Computed values

MnTe (P6₃/mmc), -2% equibiaxial strain in (0001) by DFT (PBEsol) (remark: doubtful) => lattice constant c 6.342 Å, strain normal to the (0001) plane 1.664 %; vs observed: unstrained MnTe (NiAs type, P63/mmc): a = 4.12, c = 6.7 Å (composition may deviate from nominal)
ZrTiIr4Cu2 (P4/mmm), -1% biaxial strain in the (100) plane by r2SCAN meta-GGA => lattice constant c 14.50 Å, density 15.04 g/cm³, mean distance to the nearest neighbour 2.655 Å, shortest distance from Zr to its first shell of neighbours 2.718 Å, longest distance from Zr to its first shell of neighbours 2.808 Å, strain normal to the (100) plane 1.090 %
LiZn₂GaS₄ (I4̄2m), -2.4% equibiaxial strain in (100) by HSE06 hybrid DFT => lattice constant c 10.36 Å, density 3.581 g/cm³, mean distance to the nearest neighbour 2.301 Å, shortest distance from S to its first shell of neighbours 2.271 Å, longest distance from S to its first shell of neighbours 2.380 Å, strain normal to the (100) plane 2.604 %
VPt2Al4 (R-3m), +2% uniaxial strain along [1-100] by DFT (PBEsol) (remark: not the ground state) => lattice constant c 20.42 Å, density 8.434 g/cm³, mean distance to the nearest neighbour 2.544 Å, shortest distance from Pt to its first shell of neighbours 2.525 Å, longest distance from Pt to its first shell of neighbours 3.009 Å, mean transverse strain -0.527 %
NbHf₂Te₃SSe₂ (Cm) by r²SCAN+D3(BJ) (remark: doubtful: two programs disagree under rVV10) => lattice constant c 9.432 Å
RbKH2I4 (I422), -1.5% uniaxial strain along [100] by HSE06 hybrid DFT => lattice constant c 27.40 Å, density 3.491 g/cm³, mean distance to the nearest neighbour 2.370 Å, shortest distance from K to its first shell of neighbours 3.727 Å, longest distance from K to its first shell of neighbours 3.828 Å, mean transverse strain 0.569 %
Co₆SnTeSe (I4mm), spin-paired calculation by DFT (PBEsol) (remark: doubtful) => lattice constant c 18.03 Å, density 9.243 g/cm³
PdGeTe3 (C2/m) by r²SCAN+rVV10 (remark: doubtful: two programs disagree under rev-vdW-DF2) => lattice constant c 9.967 Å